- In₃LuSr₂O₈ [R3̄m]: MACE-MPA-0 (machine-learned potential) K0 114 GPa
- MnFe2Ga [P4/mmm]: RPA@PBEsol (remark: doubtful: it includes the strain energy of another functional's geometry) formation energy -0.1 eV atom⁻¹
- CuNi₅ [P6̄m2], +1.5% biaxial strain parallel to (0001), zero out-of-plane strain: GGA-PBEsol magnetic moment per atom 0.5 Bohr magnetons per atom
- Pt₆CrSb [P4/mmm]: GGA-PBEsol atomic volume 15 Å^3/atom